BaPbZr2O6 (Imm2); DFT-PBEsol; hole effective mass mh* harmonically averaged over directions: 1.179 m_e; maximum zone-centre phonon frequency ω_max of the modelled cell: 788.9 cm-1
tetragonal Hg2SeTe (P-4m2), (1 0 0)-oriented surface, 15.7-Å-thick slab; DFT-PBEsol; CBM depth below vacuum: 4.9 eV
monoclinic Li5SbO5 (C2/m); SCAN (remark: doubtful: it includes the strain energy of another functional's geometry); ΔHf: -2.1 eV atom⁻¹
KCdFCl2 (P21/m); DFT-HSE06; calculated largest energy gap near the Fermi level: 5.359 eV; calculated HOMO-LUMO gap: 5.359 eV
hexagonal Na3Ba3As2Bi (P-62m); PET-OMat-S (machine-learned potential); bulk modulus: 28 GPa
orthorhombic BaS3 (Aea2), Bi-for-S substitution (BiS) (5-fold site), 1 out of 24; DFT-r2SCAN; total magnetic moment per cell: 1 μ_B; max. atomic spin moment ms: 0.216 μ_B
BeAg2SiTe2Se2 (C2); LAK; me*: 0.18 m_e
tetragonal MnPtNi2 (I-4m2), Zn-for-Mn substitution (ZnMn), 1 out of 8; DFT-r2SCAN; electronic DOS in a window of about ±0.4 eV centered on the Fermi energy: 0.884 states/eV per atom; spin polarisation near the Fermi level: -53.39 %; max. atomic spin moment ms: 3.843 μ_B